First-principles data

Formula; Symmetry; Case; Theory; Remark; Result
SSeSn; Imma, no. 74; -; DFT-LDA; doubtful: it includes the strain energy of another functional's geometry; ΔHf -0.4 eV atom⁻¹
hexagonal cadmium(II) telluride(11-20) surface; -; 11.7 Å film; revPBE+D3(BJ); doubtful: it includes the strain energy of another functional's geometry; surface energy σ 0.4 J/m2
β-MoB; Cmcm; (001) surface, 7.7 Å film; DFT (PBEsol); -; surface energy σ 3.9 J/m2
F6FeLiRb2(11-20) surface; P-3m1, no. 164; 6.1 Å film; DFT (PBE); -; "average nearest-neighbor distance ⟨dNN⟩ 2.085 Å; slab thickness between the outermost nuclei 5.237 Å; shortest interatomic contact 1.852 Å"
TaSe2 (tantalum(IV) selenide); -; neutral Se vacancy (VSe) in a sheet, 36-atom cell, Ta-rich; DFT (PBE); -; formation energy E_f 0.5 eV
C2TiW(11-20) surface; R-3m, no. 166; 9.1 Å film; DFT (PBEsol); -; "average nearest-neighbor distance ⟨dNN⟩ 2.090 Å; slab thickness between the outermost nuclei 7.731 Å; shortest interatomic contact 2.015 Å"
Bi2Sb4Se3Te6; -; Sn substituting for Sb (site 1 of 2) in a sheet, 12.5% Sn; AM05; -; WF 4.8 eV
InScN2; Cm; C substituting for N (site 2 of 6), 1 in 18; DFT (PBEsol); -; "length of lattice vector a 12.39 Å; b-axis length 3.560 Å; cell length c 8.261 Å; avg. dopant–NN distance (4 neighbors) 2.182 Å; per-atom volume change ΔV/V0 0.479 %"